First-principles data

formula, symmetry, system, method, remark, result, experiment
face-centered cubic cobalt, -, "+1.5% uniaxial strain along [111], other dimensions held", DFT (r2SCAN), -, magnetization M 1.90 μB per atom, "unstrained Co (fcc, Fm-3m): saturation moment per atom 1.7 μB (approximate value)"
perovskite calcium titanate, #62, -, hybrid DFT (HSE06), -, theoretical minimum direct band gap 3.890 eV, "smallest direct gap 3.5 eV (orthorhombic perovskite, Gamma-Gamma, approximate)"
TiTa₂, #164, -, PET-OMat-S (machine-learned potential), -, mean atomic volume 17.9 A^3/atom, -
HfZrN2, P4/nmm, -1.2% biaxial strain in the (110) plane, DFT (PBE), -, DOS within ~0.4 eV of E_F 0.294 states/eV per atom, -
beta-PtO2, Pnnm, -2.4% biaxial strain in the (001) plane, DFT (r2SCAN), -, theoretical minimum direct band gap 1.139 eV, -
BiSbSeTe₂, #12, -0.8% biaxial strain in the (100) plane, rev-vdW-DF2, -, mean atomic volume 31.6 A^3/atom, -
HgPbSSe, #25, -, DFT (PBEsol), doubtful: the gap is so narrow that the bands may be inverted, electron effective mass 0.23 m₀, -
CuCo₂CrO₄, #12, -1% biaxial strain in the (001) plane, DFT (PBEsol), -, longest Cr–neighbour distance in the first coordination sphere 1.869 Å; strain perpendicular to the (001) plane 1.081 %, -
InAlAsSb, #156, at 4 GPa, CHGNet 0.3.0 (machine-learned potential), doubtful: it relaxed to a cell whose proportions differ from the given one's by over 8%, mean atomic volume 26.7 A^3/atom, -
Cs₂AgPBr₆, #123, -, DFT (r2SCAN), -, mean atomic volume 31.9 A^3/atom, -
Bi2S3, R-3m, +0.75% biaxial strain in the (0001) plane, GW (G0W0 from PBE), -, theoretical minimum direct band gap 1.047 eV, Bi2S3 (Pnma): smallest direct gap 1.7 eV (electrodeposited film)
Ti₄W₂AlSn, #166, -, DFT (r2SCAN), doubtful: it includes the strain energy of another functional's geometry, formation energy from the elements -0.24 eV per atom, -